DFT results

crystal & symmetry & case & functional & result \\
\hline
orthorhombic InNiO$_{3}$ & Pnma & - & r2SCAN & lattice constant a 5.299 Å; lattice constant b 7.469 Å; lattice constant c 5.081 Å; density 7.317 g/cm³; mean distance to the nearest neighbour 1.977 Å; shortest distance between two atoms 1.925 Å \\
monoclinic CuAs$_{7}$PS$_{7}$Br & P2$_{1}$/c & chlorine substitutional on bromine, sublattice concentration 1/4 & r2SCAN+D3(BJ) & lattice constant a 9.617 Å; lattice constant b 13.32 Å; lattice constant c 13.71 Å; mean distance from the doped site to its nearest neighbour 2.331 Å; change in volume per atom -0.702 % \\
wolframite-type MgWO4 & P2/c & Nb substituting for W, 1 in 4 & r2SCAN & lattice constant a 4.675 Å; lattice constant b 5.721 Å; lattice constant c 4.978 Å; mean distance from the doped site to its 6 nearest neighbours 2.027 Å; change in volume per atom 1.385 % \\
Ti2ZnN & P63/mmc & Hg substituting for Zn, 12.5% Hg & r2SCAN & lattice constant a 3.012 Å; lattice constant c 13.39 Å; mean distance from the doped site to its 12 nearest neighbours 2.937 Å; change in volume per atom 1.062 % \\
ZnSrBaP2 & Cmc21 & - & r2SCAN & lattice constant a 4.295 Å; lattice constant b 16.72 Å; lattice constant c 7.510 Å; density 4.339 g/cm³; mean distance to the nearest neighbour 2.745 Å; shortest distance between two atoms 2.495 Å \\
TaWMo5 & I4mm & - & r2SCAN & lattice constant a 3.169 Å; lattice constant c 22.25 Å \\
Ti4NbAl11 & P4mm & Ta substituting for Nb, 1 in 4 & r2SCAN & lattice constant a 3.908 Å; lattice constant c 16.49 Å; mean distance from the doped site to its 12 nearest neighbours 2.820 Å; change in volume per atom -0.017 % \\
cubic Ba$_{2}$LuWO$_{6}$ & Fm-3m & - & r2SCAN & lattice constant a 8.325 Å \\